First-principles data

[rev-vdW-DF2] the reaction Ta(N(CH3)2)5(NH)* → Ta(N(CH3)2)5* + NH* on N-terminated ε-TaN(10-11): r(Ta···N) of the scissile bond in the transition structure = 3.00 Å, modulus of the imaginary harmonic frequency of the transition structure on a rigid slab = 38 cm-1, net Bader charge of the adsorbate at the transition state = -1.14 e, zero-point vibrational energy correction to the forward reaction barrier = 0.00 eV